RhAl (Pm-3m), free-standing 1.94 nm thick (100) film, 13 atomic layers, both faces Al-terminated | RPBE on rescaled r²SCAN geometries | density of states at the Fermi level 0.480 states/(eV atom)
MoP (P-6m2), free-standing 1.18 nm diameter [0001] nanowire, 24 atoms per repeat, as Mo12P12 | r2SCAN (remark: another spin state competes) | density of states at the Fermi level 0.539 states/(eV atom)
Nb (columbium) (Im-3m), freestanding 2.35 nm thick membrane with (110) surface orientation, made, 10 atomic layers | PBEsol on rescaled r²SCAN geometries | density of states at the Fermi level 1.40 states/(eV atom)
TaN (tantalum(III) nitride) (Fm-3m), randomly distributed substitutional H on N sites, 12.0 per 100 lattice sites, or 24% of the N sites | PBEsol (remark: the perfect host distorts too) | density of states at the Fermi level 0.29 states/(eV atom)
NiSi2 (nickel disilicide) (Fm-3m), randomly distributed substitutional B on Si sites, 5.8 per 100 lattice sites, or 9% of the Si sites | r²SCAN on PBEsol geometries | density of states at the Fermi level 0.25 states/(eV atom)
IrAl (Pm-3m), freestanding NW (wire axis ∥ [110], D = 0.49 nm), 6 atoms per repeat, as Al3Ir3 | r2SCAN (remark: magnetic here, unlike the bulk, perhaps spuriously; functionals differ widely on its moments; its moments gain little, and may vanish with more k-points) | density of states at the Fermi level 0.356 states/(eV atom)
NiSi (nickel monosilicide) (Pnma), freestanding NW (wire axis ∥ [100], D = 1.09 nm), 40 atoms per repeat, as Ni20Si20 | r2SCAN (remark: partly reconstructed from the ideal cut) | density of states at the Fermi level 0.316 states/(eV atom)
CoSi2 (cobalt disilicide) (Fm-3m), random distribution of interstitial hydrogen, 5.8 per 100 lattice sites | r²SCAN on PBEsol geometries | density of states at the Fermi level 0.26 states/(eV atom)
Ru (elemental ruthenium) (P63/mmc), freestanding NW (wire axis ∥ [0001], D = 0.8 nm), 16 atoms per repeat | PBEsol on rescaled r²SCAN geometries | density of states at the Fermi level 1.71 states/(eV atom)
Co (cobalt metal) (P63/mmc), randomly distributed substitutional Si on Co sites, 12.0 per 100 lattice sites, begun with parallel moments | r²SCAN on PBEsol geometries (remark: this functional tends to overestimate metals' moments) | density of states at the Fermi level 0.73 states/(eV atom)
Ru2Al3 (I4/mmm), randomly distributed substitutional Al on Ru sites, 3.0 per 100 lattice sites, or 8% of the Ru sites | PBEsol | density of states at the Fermi level 0.29 states/(eV atom)
Rh (elemental rhodium) (Fm-3m), freestanding NW (wire axis ∥ [110], D = 0.44 nm), 3 atoms per repeat | RPBE on rescaled r²SCAN geometries (remark: the relaxation wasn't fully converged) | density of states at the Fermi level 1.56 states/(eV atom)